Calculated properties

With r2SCAN, we obtain for orthorhombic AuSnYb (Imm2) a mean interband ε2 from 800 to 2500 nm of 35.
With r2SCAN, we obtain for cubic CuInLaMg (F$\bar{4}$3m) a mean interband ε2 from 800 to 2500 nm of 21.
Calculations on monoclinic MoNb$_{2}$S$_{6}$ (C2/m) with r2SCAN+rVV10 yield a mean interband ε2 from 800 to 2500 nm of 8.9.
Calculations on monoclinic NbTe$_{4}$Ti (P2/m) with r2SCAN+rVV10 yield a mean interband ε2 from 800 to 2500 nm of 18.
Calculations on RhCu6 (R-3m) with r2SCAN yield a mean interband ε2 from 800 to 2500 nm of 50.
With r2SCAN, we obtain for tetragonal IrMn$_{3}$ (P4/mmm) a mean interband ε2 from 800 to 2500 nm of 26.
Calculations on Ti2RhGe2 (C2/m) with r2SCAN yield a mean interband ε2 from 800 to 2500 nm of 34.
Calculations on Hf6MoIr5 (Cmmm) with r2SCAN yield a mean interband ε2 from 800 to 2500 nm of 23.
With r2SCAN, we obtain for orthorhombic CaGeNiSi (Cmcm) a mean interband ε2 from 800 to 2500 nm of 21.
With r2SCAN, we obtain for Sc2PdGa (Pmma) a mean interband ε2 from 800 to 2500 nm of 26.
With r2SCAN, we obtain for MgRhP (P-62m) a mean interband ε2 from 800 to 2500 nm of 13.
Calculations on Sc4AuCSb (Cmcm) with r2SCAN yield a mean interband ε2 from 800 to 2500 nm of 23.
Calculations on orthorhombic Cu$_{4}$Sc$_{2}$Si$_{4}$Zr (Immm) with r2SCAN yield a mean interband ε2 from 800 to 2500 nm of 24.
With r2SCAN+rVV10, we obtain for monoclinic As$_{2}$SiTe$_{3}$Y$_{6}$ (C2/m) a mean interband ε2 from 800 to 2500 nm of 1.9.
Calculations on tetragonal As$_{3}$BiLa$_{2}$Rh$_{4}$ (P$\bar{4}$m2) with r2SCAN yield a mean interband ε2 from 800 to 2500 nm of 33.
Calculations on tetragonal BiNbZr (I4/mmm) with r2SCAN yield a mean interband ε2 from 800 to 2500 nm of 30.
With r2SCAN, we obtain for tetragonal CuNi$_{2}$Pt (I$\bar{4}$m2) a mean interband ε2 from 800 to 2500 nm of 56.
Calculations on tetragonal CoFeP$_{2}$Sc (I$\bar{4}$m2) with r2SCAN yield a mean interband ε2 from 800 to 2500 nm of 31.
Calculations on monoclinic Ga$_{2}$NbV$_{3}$ (C2/m) with r2SCAN yield a mean interband ε2 from 800 to 2500 nm of 45.
With r2SCAN, we obtain for tetragonal Cr$_{2}$GeMnN (I4/mcm) a mean interband ε2 from 800 to 2500 nm of 24.
Calculations on tetragonal At$_{4}$Ba$_{5}$Si (I4/m) with r2SCAN+rVV10 yield a mean interband ε2 from 800 to 2500 nm of 3.6.
Calculations on orthorhombic BaGa$_{2}$Pd$_{5}$ (Immm) with r2SCAN yield a mean interband ε2 from 800 to 2500 nm of 28.
Calculations on tetragonal RhTe$_{4}$Y$_{5}$ (I4/mmm) with r2SCAN+rVV10 yield a mean interband ε2 from 800 to 2500 nm of 11.
Calculations on orthorhombic LaPd$_{5}$Sn$_{2}$ (Immm) with r2SCAN yield a mean interband ε2 from 800 to 2500 nm of 29.
Calculations on monoclinic Ga$_{2}$Hf$_{4}$In$_{5}$ (P2/m) with r2SCAN yield a mean interband ε2 from 800 to 2500 nm of 35.
Calculations on monoclinic PtRh$_{3}$Zr$_{4}$ (Pm) with r2SCAN yield a mean interband ε2 from 800 to 2500 nm of 36.
With r2SCAN+rVV10, we obtain for rhombohedral C$_{2}$TeY$_{4}$ (R$\bar{3}$m) a mean interband ε2 from 800 to 2500 nm of 6.4.
Calculations on orthorhombic AlLa$_{2}$Se (Cmcm) with r2SCAN+rVV10 yield a mean interband ε2 from 800 to 2500 nm of 26.
With r2SCAN, we obtain for orthorhombic Au$_{3}$Mg$_{2}$Pd$_{3}$ (Pmmm) a mean interband ε2 from 800 to 2500 nm of 30.
With r2SCAN, we obtain for VMnRu4Si2 (R-3m) a mean interband ε2 from 800 to 2500 nm of 14.
With r2SCAN, we obtain for monoclinic CuGa$_{2}$Zr$_{2}$ (C2/m) a mean interband ε2 from 800 to 2500 nm of 35.
With r2SCAN, we obtain for tetragonal ruthenium(IV) oxide (P4$_{2}$/mnm) a mean interband ε2 from 800 to 2500 nm of 19.